| Formula | Symmetry | System | Method | Remark | Result |
|---|---|---|---|---|---|
| pair of neutral Hf and Hg atoms in vacuum | - | lowest electronic state found, relative to the separate atoms | scalar-relativistic Hartree-Fock | not checked against measurements; lacks spin-orbit coupling, which matters here | interaction energy (1.8 Å apart) 13.45 eV; interaction energy (2 Å apart) 6.873 eV; interaction energy (2.2 Å apart) 3.570 eV; interaction energy (2.4 Å apart) 1.933 eV; interaction energy (2.6 Å apart) 1.095 eV; interaction energy (2.8 Å apart) 0.651 eV |
| MoSi2 | I4/mmm | Sc on Si's site | RPBE on r²SCAN geometries | not checked against measurements; may not be converged with the cell's size | solution energy (against bulk Sc and bulk Si) 1.15 eV |
| β-silicon nitride | - | substitutional Cd impurity at the Si site (Cd<sub>Si</sub>), charge -1, spin 1/2, about Cs symmetry, nucleus: Si with 4 N at 1.72 to 1.73 Å, 1.73 Å from the atom with the most spin, the higher in isotropic coupling's size of 2 such | DD-PBE0 on HSE06 geometries | the isotropic part lacks core polarization | isotropic ²⁹Si hyperfine coupling a 29.5 MHz; axial ²⁹Si hyperfine coupling b (A∥ = a + 2b) 0.18 MHz |
| Ga<sub>2</sub>O<sub>3</sub> (amorphous) | - | Ga atom (with a share of the trapped electrons; neighbours O at 1.93, 1.96, 1.98 and 1.98 Å; nearest metal Ga at 2.53 Å; 1.55 Å from the defect) at an O vacancy (charge 0; the missing O was bonded to 3 Ga; nearest metals Ga at 1.4 Å, Ga at 1.5 Å, Ga at 2.3 Å, Ga at 3.3 Å and Ga at 3.3 Å) | LAK on r²SCAN geometries | such values missed their lab check; a learned potential made the glass | quadrupole coupling C_Q of ⁷¹Ga 7.8 MHz; field-gradient asymmetry η 0.09 |
| a-In–Ga–Zn–O with cation ratio In:Ga:Zn = 1:3:2 | - | O atom (bonded to 2 Ga and 1 Zn; to 2 Ga and 2 Zn without the defect; 3.20 Å from the defect) at an O vacancy with one H 3.9 Å away (charge -1; as H on metal; the missing O was bonded to 1 Ga and 3 Zn; the metals nearest to the vacant site are Ga at 1.6 Å, Zn at 1.6 Å, Ga at 2.0 Å, Ga at 3.2 Å and Ga at 3.3 Å) | r2SCAN | not checked against measurements; a learned potential made the glass; it may ionize in a larger cell; metals trap two of the electrons, and in HSE06 such forms are almost never as stable as charge +1; without the cell's charged background, about 0.2 eV higher per unit of positive charge; with the core hole its sign may differ | initial-state O 1s binding-energy shift (relative to its element's mean in the defect-free film) 0.10 eV; initial-state O 1s binding-energy shift (relative to the same atom without the defect) 0.05 eV |
| the reaction Ru(Me-amd)2(CO)2* → Ru(Me-amd)(CO)2* + Me-amd* on Ru(10-15) precovered with 17.7 Si per nm² | - | 1.69 nm² cell, Me-amd: N,N'-dimethylacetamidinate | optB88-vdW//rev-vdW-DF2 | the same calculation in rev-vdW-DF2 missed its lab check on clean surfaces' barriers; the surface itself rearranges; the layer is metastable; DFT didn't follow the whole path; it binds differently on the clean surface; the clean surface's cell may differ in width | energy of the transition state less that on the clean surface, both relative to the gas 3.23 eV |
| luzonite Ga<sub>0.75</sub>Al<sub>0.25</sub>As | P-43m, No. 215 | K in an interstitial position (K<sub>i</sub>), an ordered alloy, with the pure elements as reservoirs | HSE06 | a lower state may be missing; not checked against measurements | formation energy with Fermi level in mid gap 2.73 eV; most stable charge with Fermi level in mid gap 1 e; formation energy with Fermi level at valence band top (charge +1) 1.89 eV |
| non-crystalline In-Zn oxide of metal composition In:Zn = 1:5 | - | In atom (bonded to 6 O; to 5 O without the defect; 3.50 Å from the defect) at interstitial H (charge -1; as a hydroxyl; nearest metals Zn at 2.4 Å, Zn at 2.6 Å, Zn at 2.7 Å, Zn at 2.9 Å and Zn at 3.0 Å) | r2SCAN | such values missed their lab check, which had only other elements; a learned potential made the glass; it may ionize in a larger cell; metals trap two of the electrons, and in HSE06 such forms are almost never as stable as charge +1; the sign means little, as η is near 1 | quadrupole coupling C_Q of ¹¹⁵In 200 MHz; field-gradient asymmetry η 0.91 |
| reaction Sc(acac)3* → Sc(CH3C(O)CHC(CH2)O)(acac)2* + H* on Al/Sc-terminated Al3Sc(111) precovered with 15.3 Al per nm² | - | 2.03 nm² cell, acac: acetylacetonate | r²SCAN+rVV10//rev-vdW-DF2 | the same calculation in rev-vdW-DF2 missed its lab check on clean surfaces' barriers; the surface itself rearranges; the layer rearranges into a higher form than its reference, and a lower one may exist | energy of the transition state relative to the gas-phase reactant -0.94 eV |
| the reaction Si3H8* → SiH3SiH2* + SiH3* on Si-terminated tetragonal WSi2(112) precovered with 6.4 Br per nm² | - | 1.24 nm² cell | optB88-vdW//rev-vdW-DF2 | the same calculation in rev-vdW-DF2 missed its lab check on clean surfaces' barriers; the layer has a lower arrangement that the search missed; the surface itself rearranges; the layer rearranges into a higher form than its reference, and a lower one may exist; DFT didn't follow the whole path | energy of the transition state relative to the gas-phase reactant 1.16 eV; energy of the transition state less that on the clean surface, both relative to the gas 1.19 eV |
| amorphous phase of GeSe<sub>2</sub> | - | one HF molecule, at one cell's lowest site, centred 3.02 Å from the nearest atom of the undisturbed glass, closest contact H to Se 2.25 Å, at rest | r²SCAN+rVV10 | a learned potential made the glass | Bader charge of the molecule -0.09 e; bond length in the molecule 0.954 Å; largest displacement of an atom of the glass 0.13 Å; strain energy of the glass 0.03 eV |
| the reaction Ir(MeCp)(chd)* → Ir(MeCp)* + chd* on Ir(111) precovered with 5.6 CO per nm² | - | 1.61 nm² cell, chd: 1,3-cyclohexadiene | RPBE//rev-vdW-DF2 | the clean surface's value is doubtful; DFT didn't follow the whole path; it binds differently on the clean surface | energy of the transition state less that on the clean surface, both relative to the gas 0.48 eV |
| the first intermediate in the aqueous oxidation of the Si-H bond of Si(SiH3)(SnH3)(OH)-H (a cluster model of SiGeSn) by peracetic acid | - | 3 further explicit waters, etchant at 1 mol/L, multistep oxidation; at this point: adduct | ωB97M-V/SMD//B3LYP-D4 | - | Si-H Wiberg bond order (bond to the leaving group) 0.86; intrinsic atomic orbital charge on the central Si 0.93 e; intrinsic atomic orbital charge on the leaving H -0.18 e |
| 4H-silicon carbide | P6<sub>3</sub>mc, No. 186 | P-P pair (P<sub>C</sub>–P<sub>Si</sub>), 4H polytype, charge +1, spin 1/2, on the hexagonal site of C and the quasi-cubic site of Si, about Cs symmetry, nucleus: P with 3 C at 1.79 to 1.80 Å and 1 P at 2.20 Å, part of the defect and with the most spin | HSE06 | this charge is never the stable one | net spin on the atom (in its Voronoi cell) 0.267 electrons; net s spin on the atom (in its PAW sphere) 0.008 electrons; net p spin on the atom (in its PAW sphere) 0.123 electrons; net d spin on the atom (in its PAW sphere) 0.036 electrons |
| pristine Al(111) | - | surface Al atom (bonded to 6 Al, and to 2 Co of the adsorbate; 0.7 Å above the adsorbate-free surface's top heavy atom) beside the adsorbed product of the step CCTBA → CO* + C11H10Co2O5* (CCTBA dissociates at its Co-C bond), coverage 0.91 per nm² | r²SCAN ΔSCF on r²SCAN+rVV10 geometries | its lab check passed, but had no case like this; the product may have lower forms | core-level Al 2p3/2 binding energy (from the Fermi level, calibrated to one measured line) 72.93 eV; core-level Al 2p3/2 binding-energy shift (relative to the substrate's own line) 0.28 eV; initial-state part of the Al 2p3/2 shift (relative to the substrate's own line) 0.40 eV; final-state (screening) part of the Al 2p3/2 shift (relative to the substrate's own line) -0.12 eV |
| Ta(CH<sub>3</sub>)<sub>3</sub>Cl<sub>2</sub> adsorbed on Si-terminated TaSi<sub>2</sub>(10-12) precovered with 7.9 Cl per nm² | - | 1.53 nm² cell | r²SCAN+rVV10//rev-vdW-DF2 | the same calculation in rev-vdW-DF2 missed its lab check on clean surfaces; the surface itself rearranges; the layer rearranges into a lower form than its reference; may include a further rebuilding of the surface; it binds differently on the clean surface | change in adsorption energy from the clean surface (positive if weaker) 0.80 eV |